DFT results

Formula & System & Theory & Remark & Activation energy E$_{a}$ (reference: reactants adsorbed separately) [eV] \\
\hline
reaction MoI4* + SiH3* → MoI3* + SiH3I* on Si-terminated hexagonal MoSi2(10-11) & - & RPBE//rev-vdW-DF2 & the surface itself rearranges; close to its periodic image, so may depend on the cell's size; only an estimate, as no saddle converged; further bonds break past the saddle & 1.40 \\
reaction Ni(acac)* + O* → Ni* + CH3C(O)2CHC(CH3)O* on Ni(111) & acac: acetylacetonate & RPBE//rev-vdW-DF2 & only an estimate, as no saddle converged & 2.62 \\
step in which adsorbed CH$_{3}$C(O)CHC(CH$_{2}$)O and adsorbed O react to give adsorbed CH$_{2}$C(O)CHC(CH$_{2}$)O and adsorbed OH on Ru(10-11) & - & rev-vdW-DF2 & this method missed its lab check & 1.03 \\
step from cyclo[CH(O)CHCHCHCHCH]* and O* (initial state) to cyclo[CCH(O)CHCHCHCH]* and OH* (final state) on the Mo(111) facet & - & r2SCAN+rVV10//rev-vdW-DF2 & the same calculation in rev-vdW-DF2 missed its lab check & 1.64 \\
reaction Al(CH3CH(CH2)CH3)* + H* → Al* + CH3CH(CH3)CH3* on Al-terminated Al3Ta(110) & - & RPBE//rev-vdW-DF2 & a lower minimum lies just before the saddle & 1.35 \\
reaction CoCp(CO)2* + H* → Co(CO)2* + CpH* on Al/Co-terminated CoAl(110) & - & rev-vdW-DF2 & this method missed its lab check; the program warned about an electronic state; only an estimate, as no saddle converged & 1.45 \\
step in which adsorbed H$_{2}$O and adsorbed F react to give adsorbed HF and adsorbed OH on Ir(111) & - & r2SCAN+rVV10//rev-vdW-DF2 & the same calculation in rev-vdW-DF2 missed its lab check; the saddle is only one stage's, and another may be higher; DFT didn't follow the whole path; the top lies below the separated reactants or products & 0.39 \\
conversion of adsorbed CH₃CNC and adsorbed oxygen into adsorbed CH₂CNC and adsorbed OH on Rh(111) & - & RPBE//rev-vdW-DF2 & - & 1.30 \\
SiF* + H* → HF* + Si* on the Ni-terminated δ-Ni$_{2}$Si(100) surface (b < a < c) & - & rev-vdW-DF2 & this method missed its lab check & 1.77 \\
the reaction TiH(CH3)Cl2* + H* → Ti(CH3)Cl2* + H2* on Al-terminated Al3Ti(110) & - & r2SCAN+rVV10//rev-vdW-DF2 & the same calculation in rev-vdW-DF2 missed its lab check; the saddle is only one stage's, and another may be higher; DFT didn't follow the whole path & 0.97 \\
the reaction Ti(N(CH3)2)2* + H* → Ti(N(CH3)2)* + HN(CH3)2* on Si-terminated C54-TiSi2(111) & - & RPBE//rev-vdW-DF2 & the saddle is only one stage's, and another may be higher; DFT didn't follow the whole path & 1.03 \\
the reaction SiCl* + H* → HCl* + Si* on Co(0001) & - & RPBE//rev-vdW-DF2 & the path may rise further; only an estimate, as no saddle converged & 2.73 \\
the reaction Al(CH3)3Cl* + WOCl3* → Al(CH3)2Cl* + WO(CH3)Cl3* on W(110) & - & rev-vdW-DF2 & this method missed its lab check; a bond is so stretched that an adsorbate may be little more than its pieces; the barrier may be far too high, as the path may not begin at the reactant's lowest pose; only an estimate, as no saddle converged; further bonds break past the saddle & 3.07 \\
formation of CH$_{3}$CH(CH$_{3}$)CH$_{3}$* and Rh(PF$_{3}$)$_{2}$* from Rh(CH$_{3}$CH(CH$_{2}$)CH$_{3}$)(PF$_{3}$)$_{2}$* and H* on the Al/Rh-terminated (110) facet of RhAl & - & RPBE//rev-vdW-DF2 & - & 0.30 \\
reaction Ir(Cp)* + H* → Ir* + CpH* on Si-terminated IrSi(011) (axes b < a < c) & - & RPBE//rev-vdW-DF2 & only an estimate, as no saddle converged & 2.83 \\
Mo(NH$_{2}$)Cl* + H* → Mo(NH$_{2}$)* + HCl* on the Mo/N-terminated β-Mo$_{2}$N(001) surface & - & r2SCAN+rVV10//rev-vdW-DF2 & the same calculation in rev-vdW-DF2 missed its lab check; the program warned about an electronic state; the saddle is only one stage's, and another may be higher; DFT didn't follow the whole path & 3.22 \\